Computed values

r2SCAN+rVV10 run on hydroxylated monoclinic HfO2(-111), with 2.3 terminal OH and 2.3 bridging OH per nm², reaction O-H* + SiBr4 → O-SiBr3* + HBr (first ligand exchange), 1.31 nm² supercell (remark: other bonds change too) finished: highest occupied level of the slab (after the step, with any gaseous product gone, relative to vacuum) = -6.78 eV, lowest unoccupied level of the slab (after the step, with any gaseous product gone, relative to vacuum) = -2.17 eV, change in the cell's outward dipole (after the step, with any gaseous product gone, from the surface before the step) = 0.15 e Å
r2SCAN+rVV10 run on bare monoclinic ZrO2(001) slab, etch step CH3F(g) → CH3 (on 1 O) + F (on 2 Zr) (CH3F breaking its C-F bond), 1.07 nm² surface cell (remark: the surface is metastable, as it has a lower form) finished: highest occupied level of the slab (before the step, relative to vacuum) = -7.34 eV, lowest unoccupied level of the slab (before the step, relative to vacuum) = -3.37 eV, change in the cell's outward dipole (at the transition state, from the surface before the step) = 0.53 e Å
r2SCAN+rVV10 run on (101) face of low cristobalite (SiO2) bearing 4.9 Cl atoms per nm², etch step (*O)2SiCl2 + HF(g) → (*O)SiCl2F + *OH (HF breaking the Si-O back bond; once the site has reacted with 1 HCl), 1.63 nm² surface cell finished: highest occupied level of the slab (before the step, relative to vacuum) = -8.29 eV, lowest unoccupied level of the slab (before the step, relative to vacuum) = -1.85 eV, change in the cell's outward dipole (at the transition state, from the surface before the step) = -0.01 e Å
r2SCAN+rVV10 run on AlN(10-10) with each surface Al terminated by one F and each surface N by one H, etch step *Al + *NH2 + HBr(g) → *Al-Br + NH3(g) (HBr turning NH2 into NH3; once the site has reacted with 1 HBr), 0.93 nm² surface cell (remark: includes the relief of any strain from the step before; the reference surface relaxed to a lower form) finished: highest occupied level of the slab (after the step, with any gaseous product gone, relative to vacuum) = -7.85 eV, lowest unoccupied level of the slab (after the step, with any gaseous product gone, relative to vacuum) = -3.68 eV, change in the cell's outward dipole (after the step, with any gaseous product gone, from the surface before the step) = -0.06 e Å
r2SCAN+rVV10 run on hydroxylated wurtzite ZnO (0001) bearing 5.6 bridging OH/nm², reaction O-ZnCl* + H2O → O-Zn(OH)* + HCl (co-reactant's ligand exchange; following O-H* + ZnCl2 → O-ZnCl* + HCl; the grafted Zn is bonded to one O and one OH of the surface), 1.08 nm² supercell (remark: the polar slab has an unscreened field; the reference surface relaxed to a lower form; the surface rearranged as it relaxed) finished: highest occupied level of the slab (before the step, relative to vacuum) = -5.41 eV, lowest unoccupied level of the slab (before the step, relative to vacuum) = -4.28 eV
r2SCAN+rVV10 run on 4H-SiC(0001), with one H on each top Si atom, etch step (*C)3Si• + COF2(g) → (*C)3SiF + COF(g) (the dangling bond taking F from COF2), 0.98 nm² cell (remark: on the hexagonally stacked one of this polytype's two terraces) finished: highest occupied level of the slab (before the step, relative to vacuum) = -5.37 eV, lowest unoccupied level of the slab (before the step, relative to vacuum) = -3.63 eV, change in the cell's outward dipole (at the transition state, from the surface before the step) = -0.24 e Å
r2SCAN+rVV10 run on Si(100)-(2×1), with one H on each dimer atom, reaction Si-H* + TaCl5 → Si-Cl* + TaHCl4 (ligand's swap with surface hydrogen), 1.18 nm² cell (remark: its k-points omit Γ, so the gap may be too wide) finished: highest occupied level of the slab (before the step, relative to vacuum) = -5.25 eV, lowest unoccupied level of the slab (before the step, relative to vacuum) = -3.56 eV, highest occupied level of the slab (after the step, with any gaseous product gone, relative to vacuum) = -5.46 eV
r2SCAN+rVV10 run on (0001)-oriented beta-Si3N4 with surface concentrations of 6.0 NH2/nm2 and 6.0 NH/nm2, reaction N-Ti(NH2)(NMe2)2* + NH3 → N-Ti(NH2)2(NMe2)* + HNMe2 (co-reactant's ligand exchange; following N-H* + Ti(NMe2)4 → N-Ti(NMe2)3* + HNMe2 and then N-Ti(NMe2)3* + NH3 → N-Ti(NH2)(NMe2)2* + HNMe2; the grafted Ti is bonded to one NH of the surface), 1.50 nm² supercell finished: highest occupied level of the slab (after the step, with any gaseous product gone, relative to vacuum) = -4.26 eV, lowest unoccupied level of the slab (after the step, with any gaseous product gone, relative to vacuum) = -1.45 eV, change in the cell's outward dipole (after the step, with any gaseous product gone, from the surface before the step) = 0.10 e Å
r2SCAN+rVV10 run on amorphous InGaZnO4 with 6.9 × 10¹⁴ OH groups/cm², reaction O-H* + SnBr4 → O-SnBr3* + HBr (first ligand exchange), 1.16 nm² supercell (remark: one patch of a glass that a learned potential made) finished: highest occupied level of the slab (before the step, relative to vacuum) = -5.86 eV, lowest unoccupied level of the slab (before the step, relative to vacuum) = -3.99 eV
r2SCAN+rVV10 run on hydroxylated Al2O3(0001) of the α phase, with 15.3 bridging OH groups per nm², reaction O-H* + (O)2Zr(NEtMe)2* → (O)3Zr(NEtMe)* + HNEtMe (later ligand exchange; following O-H* + Zr(NEtMe)4 → O-Zr(NEtMe)3* + HNEtMe and then O-H* + O-Zr(NEtMe)3* → (O)2Zr(NEtMe)2* + HNEtMe; the grafted Zr is bonded to two O and one OH of the surface), 1.37 nm² supercell finished: highest occupied level of the slab (before the step, relative to vacuum) = -4.35 eV, lowest unoccupied level of the slab (before the step, relative to vacuum) = -0.80 eV, change in the cell's outward dipole (at the transition state, from the surface before the step) = 0.13 e Å